When a Mn_{La} center in hexagonal lanthanum(III) oxide (charge +1, spin 3/2, about Cs symmetry, nucleus: La with 7 O at 2.37 to 2.70 Å, 3.91 Å from the atom with the most spin, mean of 2 alike) is calculated with DD-PBE0 on HSE06 geometries (remark: this charge is never the stable one), the local spin population from Voronoi analysis is 0.003 electrons.